Calculated properties

- In4C2Ge (space group R3m): rev-vdW-DF2 formation enthalpy 0.8 eV per atom